First-principles data

* monoclinic HfO2 in P2_1/c, phosphorus substituting for oxygen, 3-fold Hf-coordinated O site, mean distance 2.08 Å, total magnetic moment 0 μB for q = +1 and 1 μB for q = 0: HSE06 (remark: it has rearranged away from the named sites; a lower electronic state was found; one charge is never the lowest (negative U); the host also self-traps holes; such energies were too low in their lab check) vertical emission energy for radiative capture of a hole by the defect in charge state 0 1.56 eV, vertical photoionization energy for hole emission from charge state +1 5.49 eV